HSE06 (partly with r2SCAN force constants) + T-matrix and Boltzmann transport predicts that Mg at the Ga position (Mg_{Ga}) in wurtzite gallium nitride (P6₃mc, hexagonal) (charge -1, no free-carrier scattering, 1e20 defects/cm³, averaged over directions) (remark: the same calculation in r2SCAN missed its lab check on dopants that give free carriers; the defect's scattering is probably a little low) has a κL reduction at 300 K of 29 % and a 1/κ_defective − 1/κ_pristine at 300 K of 1.7 m K/kW.

r2SCAN + T-matrix and Boltzmann transport gives Pt on Ga's site in β-Ga2O3 (C2/m) (octahedral Ga site, charge +1, no free-carrier scattering, 1e20 defects/cm³, averaged over directions) (remark: this method missed its lab check on dopants that give free carriers; the defect's scattering is probably a little low; probably a little high, from the phonon mesh) a κL reduction at 300 K of 11 % and a 1/κ_defective − 1/κ_pristine at 300 K of 6.9 m K/kW.

r2SCAN + T-matrix and Boltzmann transport predicts that Rh at the Si position (Rh_{Si}) in 4H-silicon carbide (P6₃mc, hexagonal) (4H polytype, hexagonal (h) Si site, charge +1, no free-carrier scattering, 1e20 defects/cm³, averaged over directions) (remark: this method missed its lab check on dopants that give free carriers; the defect's scattering is probably a little low) has a κL reduction at 300 K of 60 % and a 1/κ_defective − 1/κ_pristine at 300 K of 3.5 m K/kW.

PBEsol (partly with r2SCAN force constants) + T-matrix and Boltzmann transport gives Au on Mg's site in MgO (Fm-3m) (charge +1, 2 unpaired electrons, no free-carrier scattering, 1e20 defects/cm³) (remark: the same calculation in r2SCAN missed its lab check on dopants that give free carriers; the defect's scattering is probably a little low; leaves out scattering by the defect's spin or reorientation) a κL reduction at 300 K of 31 % and a 1/κ_defective − 1/κ_pristine at 300 K of 8.4 m K/kW.